Computed values

crystal; space group; case; theory; remark; result
MoIr3Al2; P4/mmm; -; hybrid DFT (HSE06); doubtful: it includes the strain energy of another functional's geometry; formation energy -0.87 eV/atom
In4Se3S; Pm, No. 6; freestanding sheet, 2-layer slab; HSE06+D3; doubtful; ionization energy 6.31 eV
Ca4IrCu; C2/c, No. 15; neutral Ca-on-Cu antisite defect (CaCu), 24-site supercell; DFT (r2SCAN); -; "mean outward shift of the defect site's first shell of neighbours 0.247 Å; largest shift of a host atom 0.548 Å"
V3B2; P4/mbm; Sb substituting for V (12-fold site), 1 in 18; DFT (r2SCAN); -; "lattice constant a 5.736 Å; lattice constant c 3.035 Å; mean distance from the doped site to its 12 nearest neighbours 2.590 Å; change in volume per atom 2.249 %"
Au3Ag3Al2; P-62m, No. 189; -; r2SCAN+D4; -; density of states within about 0.4 eV of the Fermi level 0.204 states/eV per atom
Fe2RhAu; P4/mmm; Ag substituting for Au, 1 in 8; PBEsol+DMFT; -; "largest lasting moment of a d shell in the paramagnet 2.679 μB; largest instantaneous moment of a d shell 2.865 μB"
In9SnBi2; P4/mmm, No. 123; -; DFT (PBEsol); -; "lattice constant a 4.720 Å; lattice constant c 14.50 Å"
In8Al; -; (100) film, about 10 Å thick, with Pb for the outermost In; GAM; doubtful; density of states within about 0.2 eV of the Fermi level 0.548 states/eV per atom
SrYAgSTe2; Cmcm, No. 63; -; PET-MAD-S 1.6 (machine-learned potential); without LO-TO splitting; highest zone-center phonon frequency 232 cm-1
La6CSb2; Fm-3m, No. 225; (111) facet, film thickness 5.8 Å; mBEEF; -; work function 2.75 eV
InSbSeTe2; R-3m; sheet, 2 layers; HSEsol; -; ionization energy 5.06 eV
KRuS3; R-3m, No. 166; -; DFT (PBEsol); -; bulk modulus 32 GPa
Sc3Rh2; P-3m1, No. 164; -; DFT (PBEsol); -; volume 19.0 Å³/atom
SrHf2N3; C2/m, No. 12; Cl dopant on a N site (ClN) (4-fold site), 1/15 substitution; optB88-vdW; doubtful: it includes the strain energy of another functional's geometry; substitution energy 3.14 eV
RbAgSe3; C2/c, No. 15; Sb dopant on a Se site (SbSe) (4-fold site), 1/18 substitution; DFT (r2SCAN); -; "net spin moment of the cell 1 μB; largest spin moment on one atom 0.292 μB"
Zr3Nb2N5; C2/m, No. 12; (100) facet, film thickness 9.2 Å; DFT (PBEsol); -; density of states within about 0.2 eV of the Fermi level 0.533 states/eV per atom
MgHgZn2Te4; P3m1, No. 156; -; DD-PBE0+SOC; -; "calculated widest gap near the Fermi level 0.906 eV; calculated gap between filled and empty levels 0.906 eV"
Cu2GeS2Se; Imm2; -; DFT (r2SCAN); -; calculated band gap 0.00 eV
Li2PdBr6; P-31m, No. 162; freestanding sheet, layer count 1; HSEsol; -; electron affinity 5.60 eV
AgCu9; Cmmm, No. 65; (100) facet, film thickness 3.6 Å; DFT (PBEsol); -; work function 4.75 eV
AlB2-type YB2; P6/mmm; Bi substituting for Y, 1 in 8; DFT (r2SCAN); -; density of states within about 0.4 eV of the Fermi level 0.281 states/eV per atom
Hf2NbPd9; P4/mmm, No. 123; neutral Hf-site vacancy (VHf), 24-site supercell; r2SCAN+SOC; -; density of states within about 0.4 eV of the Fermi level 0.252 states/eV per atom
RhCoAl2; Fm-3m, No. 225; -; DFT (r2SCAN); -; "density of states within about 0.2 eV of the Fermi level 0.334 states/eV per atom; mean Fermi velocity 4.053 10⁵ m/s"
Ag3SbF12; P-1, No. 2; neutral F-site vacancy (VF) (site 1 of 6), 32-site supercell; hybrid DFT (HSE06); -; "calculated gap between filled and empty levels 1.566 eV; net spin moment of the cell 1 μB; largest spin moment on one atom 0.624 μB"